Simulation summary

With PBEsol, we obtain for Zr2Ti2Au (space group Cmmm) a lowest optical phonon at the zone centre (negative if imaginary) of 48.47 cm⁻¹. With PBEsol, we obtain for chalcopyrite copper thiogallate (space group I-42d) an electron effective mass of 0.13 m_e. In experiments on CuGaS2 (I-42d), the electron mass is 0.13 m_e (phase-shift-difference).